formula  symmetry  theory  result
HgIn2(P2S6)2  P2  the study of doping limits (r2SCAN+rVV10, against HSE06's band edges)  n-type doping limit below the conduction-band bottom 0.53 eV
Cs2HfO3  Cmcm  the study of doping limits (r2SCAN, against HSE06's band edges)  n-type doping limit below the conduction-band bottom 0.86 eV
Mg3Al14O24  Cm  the study of doping limits (r2SCAN, against HSE06's band edges)  n-type doping limit below the conduction-band bottom 1.40 eV; p-type doping limit above the valence-band top 2.47 eV
Ge2S3  Pnma  the study of doping limits (r2SCAN+rVV10, against HSE06's band edges)  n-type doping limit below the conduction-band bottom -0.26 eV
Mg10Sb2Te7  R-3m  the study of doping limits (r2SCAN+rVV10, against HSE06's band edges)  n-type doping limit below the conduction-band bottom 0.01 eV
SrAu2S2  I41/amd  the study of doping limits (r2SCAN+rVV10, against HSE06's band edges)  n-type doping limit below the conduction-band bottom 0.89 eV
HfSeS  P-3m1  the study of doping limits (r2SCAN+rVV10, against HSE06's band edges)  n-type doping limit below the conduction-band bottom -0.85 eV
Ag2SeO4  Fddd  the study of doping limits (r2SCAN, against HSE06's band edges)  n-type doping limit below the conduction-band bottom 0.20 eV